tetragonal In2Al2AsSb3 [#115] was studied in HSE, where its volume equals 30.5 Å³ per atom.